r2SCAN+rVV10 gives the (100) surface of CsAlCl4 (Pnma) (11.6 Å film) a conduction band minimum below the vacuum level of 1.11 eV.

HSE06 predicts that neutral antisite tin on the sulfur sublattice (next to 3 Sn) in a sheet of HfSn$_2$S$_3$Se$_3$ (27-atom cell) (remark: doubtful) has a conduction band minimum below the vacuum level of 5.05 eV.

rev-vdW-DF2 gives the (100) surface of RbAuSeS2 (C2/c) (12.1 Å film) (remark: doubtful: the cells may differ in a second way, such as a distortion that only some of them made, so their differences needn't come from the stated change) a conduction band minimum below the vacuum level of 3.40 eV.

PBEsol predicts that a (001) slab of Pb$_2$O$_3$ (P2$_1$/c, #14) (3.6 Å film) has a conduction band minimum below the vacuum level of 4.60 eV.

r2SCAN predicts that a (11$\bar{2}$0) slab of La$_2$CoMnO$_6$ (R$\bar{3}$, #148) (8.2 Å film) has a conduction band minimum below the vacuum level of 4.49 eV.

LDA gives a 2D slab of Ge$_2$SeTe (P2$_1$/m, #11) (1 layer) a conduction band minimum below the vacuum level of 3.85 eV.

r2SCAN gives a (001)-oriented film of CaMgF$_4$ (about 8 Å thick (on the ordered crystal's own axes), with H for the outermost F) a conduction band minimum below the vacuum level of 0.62 eV.

BEEF-vdW predicts that a 2D slab of Pt$_2$SSe$_3$ (Cm, #8) (2 layers) (remark: doubtful) has a conduction band minimum below the vacuum level of 5.16 eV.

PBEsol gives the (110) surface of TiGeO4 (C2/m) (7.0 Å film) a conduction band minimum below the vacuum level of 4.80 eV.

HSE06@PBE predicts that a 2D slab of δ-GaSe (P6$_3$mc, #186) (3 layers) has a conduction band minimum below the vacuum level of 3.58 eV. Measurements on GaSe (phase not stated) find an electron affinity of 3.35 eV.

rVV10 predicts that a sheet of CaPb2Br6 (C2/m) (2 layers) has a conduction band minimum below the vacuum level of 4.02 eV.

r2SCAN gives Bi substituting for Sn in a sheet of Sn2GeS2Se4 (7.14% Bi) a conduction band minimum below the vacuum level of 6.07 eV.